At the r²SCAN+rVV10 level, Au(100) + 17.8 H/nm² (adsorbed on the bare surface) (1.34 nm² surface cell) (remark: a rebuilt layer, which a real surface needn't reach) shows a Q_Bader (mean) of added H bound to 2 Au of -0.06 e and an average H–Au bond length of added H bonded to 2 Au of 1.751 Å. At the r²SCAN+rVV10 level, a reconstructed, initially clean β-Si3N4(0001) surface with 2.7 adsorbed Cl atoms per nm² (1.50 nm² surface cell) (remark: a rebuilt layer, which a real surface needn't reach) shows a Q_Bader (mean) of added Cl bound to 1 Si of -0.77 e and an average Cl–Si bond length of added Cl bonded to 1 Si of 2.033 Å. At the r²SCAN+rVV10 level, hydroxylated MgO(111), with 13.1 bridging OH per nm², after adsorbing 4.4 HCl per nm² (0.92 nm² cell) (remark: a rebuilt layer, which a real surface needn't reach) shows a Q_Bader (mean) of added Cl bound to 3 Mg of -0.86 e and an average Cl–Mg bond length of added Cl bonded to 3 Mg of 2.527 Å. According to r²SCAN+rVV10, a fluorinated rutile GeO2(110) slab (initially 5.6 terminal F nm⁻² and 5.6 μ-F nm⁻²) with 1.9 O nm⁻² exchanged for 2 F each (1.07 nm² surface cell) (remark: a rebuilt layer, which a real surface needn't reach; sensitive to the slab's thickness) has a Bader charge averaged over added fluorine atoms that each bind 2 Ge and sit over 0.6 Å below one or more of those of -0.75 e and a d_avg(F–Ge) for introduced F bound to 2 Ge (the highest of them more than 0.6 Å above that F) of 1.904 Å. At the r²SCAN+rVV10 level, HF-covered Si(111)-(2×2) adatom–rest-atom reconstruction (7.8 HF per nm², starting from the bare surface) (1.53 nm² surface cell) (remark: a rebuilt layer, which a real surface needn't reach) shows a Q_Bader (mean) of added F bound to 1 Si of -0.86 e and an average F–Si bond length of added F bonded to 1 Si of 1.584 Å.